Within PBEsol, CaZn3Te4 in Pm is found to have a formation energy of -0.6 eV per atom.

Within RS-DDH, Rb2ZrBr6 in Fm-3m (keeping the Rb2ZrCl6 lattice) is found to have a calculated smallest direct gap of 4.468 eV.

Mg2Cd2HgTe5 in R3m was studied in HLE17, where its hole mass (harmonic mean over directions) equals 0.306 m_e.

BeZnSTe in R3m (-0.8% uniaxial strain along [0001]) was studied in HSE06, where its calculated band gap equals 1.8 eV.